DFT results

1. RuAsTe (space group P21/c, No. 14): r2SCAN single-axis rms displacement u_rms (Ru, 0 K) 0.030 angstrom, single-axis rms displacement u_rms (As, 0 K) 0.035 angstrom, single-axis rms displacement u_rms (Te, 0 K) 0.031 angstrom
2. SnCo4Se8 (space group F-43m, No. 216): r2SCAN single-axis rms displacement u_rms (Co, 0 K) 0.040 angstrom, single-axis rms displacement u_rms (Sn, 0 K) 0.036 angstrom, single-axis rms displacement u_rms (Se, 0 K) 0.040 angstrom
3. PtS2 (space group R-3m): r2SCAN+rVV10 single-axis rms displacement u_rms (Pt, 0 K) 0.029 angstrom, single-axis rms displacement u_rms (S, 0 K) 0.046 angstrom